Computed values

Ge(100)-(2×1), with one SH and one H on each dimer, and every SH on the same side of the row, etch step (*Ge)2(*GeH)Ge(SH) + HF(g) + HF(g) → (*Ge)2(*GeH)GeF + HF(g) + H2S(g) (HF replacing SH, with a second HF as the proton's relay), at a site where one Ge atom starts bonded to S at 2.26, Ge at 2.45, Ge at 2.46, Ge at 2.50 Å, 1.28 nm² cell; rev-vdW-DF2//r²SCAN+rVV10 (remark: not checked against measurements); co-adsorption energy of both molecules before reaction (negative if bound): -0.90 eV
α-quartz SiO2(0001) with 9.7 geminal silanols per nm², etch step (*O)SiF3 + HF(g) + MeOH(g) → *OH + CH3OH(g) + SiF4(g) (HF breaking the last Si-O back bond, with MeOH as the proton's relay; once the site has reacted with 1 HF), 1.44 nm² cell; r²SCAN+rVV10 (remark: not checked against measurements); co-adsorption energy of both molecules before reaction (negative if bound): -1.41 eV; reaction energy (from the separated reactants to the separated products): -0.20 eV; reaction energy (from the separated reactants to the adsorbed products, before desorption): -0.96 eV; desorption energy of both gaseous products: 0.76 eV